Simulation summary

With LDA on r2SCAN+rVV10 geometries, we obtain for a free-standing (100) film of 8 cation layers cut from tetragonal (P42/nmc) HfO2 (indexed on a 3.6 × 3.6 × 5.2 Å cell, with 3 × (O added as a peroxide) on each face per 37 Å² cell) (remark: not checked against measurements; it may have no barrier to the lower form; only metastable) a surface energy γ (mean of both faces, relative to the crystal and free O2 at 0 K) of 1.91 J/m2, an energy measured from the monoclinic (P21/c) bulk and a reservoir of free O2 at 0 K of 663.0 meV per cation and an absolute vacuum-level difference between the two surfaces of 0.36 eV.

With one-shot HSE06 on r2SCAN+rVV10 orbitals and geometries, we obtain for an isolated slab with 12 metal-atom layers built from bulk ferroelectric Pca21 ZrO2 in the (011) orientation (3 adsorbed H2O per face in a 38 Å² cell, negative face given 1 H⁺ taken from the positive face, polar direction c) (remark: not checked against measurements) a surface energy γ (mean of both faces, relative to the crystal and free H2O at 0 K) of -0.03 J/m2, an energy measured from the monoclinic (P21/c) bulk and a reservoir of free H2O at 0 K of 57.4 meV per cation and a relative energy of the parent bulk polymorph, referenced to bulk monoclinic P21/c of 62.4 meV per cation.

With HSE06 on r2SCAN+rVV10 geometries, we obtain for a free-standing Hf0.5Zr0.5O2 slab (parent phase: monoclinic P21/c, orientation: (-101), cation layers: 8) (Hf and Zr ordered in alternating planes, 3 × (O → NH) per face per 35 Å² surface cell) (remark: not checked against measurements) a surface energy γ (mean of both faces, relative to the crystal and free NH3 and H2O at 0 K) of 2.67 J/m2, an E − E_ref (ref.: bulk monoclinic P21/c with isolated NH3 and H2O at 0 K) of 730.7 meV per cation and an E_sub per O replaced by NH (referenced to the clean slab, NH3 consumed, H2O formed, negative if favored) of 0.920 eV.

With LDA on rescaled PBEsol geometries, we obtain for the (113) surface of titanium(III) nitride (TiN) (Fm-3m) (unreconstructed, vicinal to N-terminated (111), most stable step-edge termination (PBEsol, mid-range chemical potentials), lowest-coordinated atom 3-fold N, deficit of 0.33 N atoms per period relative to bulk plus terraces) (remark: not checked against measurements) a surface energy γ (chemical potentials midway between the pure elements' limits) of 2.92 J/m2.

Calculations on the (201) AlPd surface (P2_13) (outer planes as cut: Al/Al/Al/Al at depths of 0.0/0.3/0.7/1.0 Å) with optB88-vdW//rev-vdW-DF2 (remark: not checked against measurements) yield a surface energy γ (at mid-range chemical potentials) of 1.76 J/m2.

With RPBE on rescaled PBEsol geometries, we obtain for the (210) surface of moly disilicide (MoSi2) (C11b structure, unreconstructed, vicinal to (110)) (remark: not checked against measurements) a surface energy γ of 2.22 J/m2.

Calculations on the (001) surface of diplatinum silicide (Pt2Si) (I4/mmm) (outer planes as cut: Pt2/Si/Pt2/Si at depths of 0.0/1.5/3.0/4.5 Å, axes: 4.0 × 4.0 × 6.0 Å) with rev-vdW-DF2 (remark: not checked against measurements) yield a surface energy γ (at mid-range chemical potentials) of 1.99 J/m2, a surface energy γ (Si-poor limit) of 1.62 J/m2 and a surface energy γ (Si-rich limit) of 2.37 J/m2.

Calculations on the (10-11) surface of Pd2Si (P-62m) (outer planes as cut: Pd/Pd/Pd/Pd at depths of 0.0/0.3/0.6/1.1 Å) with rev-vdW-DF2 (remark: not checked against measurements) yield a surface energy γ (at mid-range chemical potentials) of 1.91 J/m2, a surface energy γ (Si-poor limit) of 1.74 J/m2 and a surface energy γ (Si-rich limit) of 2.09 J/m2.